compound, symmetry, method, highest spin magnetic moment among all atomic sites [μB]
Fe3TeO6, "R3, No. 146", HSEsol, 3.905